Crystal; Symmetry; System; Theory; Result
wurtzite aluminum nitride; P63mc, No. 186; Al vacancy next to a Ga substitutional on Al, charge -2, spin 1/2, about Cs symmetry, nucleus: Al with 4 N at 1.80 to 1.93 Å, 3.8 Å from the atom with the most spin, mean of 2 alike; DD-PBE0 on HSE06 geometries; "²⁷Al CQ -8.87 MHz; spin-up minus spin-down electron count in the atom's Voronoi cell 0.000 electrons"
α-Al2O3; R-3c; Ge on Al's site next to Zr on Al's site, charge -1, spin 1/2, about C3 symmetry, nucleus: Al with 6 O at 1.85 to 1.98 Å, 4.75 Å from the atom with the most spin, mean of 3 alike; HSE; "²⁷Al CQ 2.31 MHz; nuclear quadrupole coupling asymmetry η 0.34; spin-up minus spin-down electron count in the atom's Voronoi cell 0.001 electrons"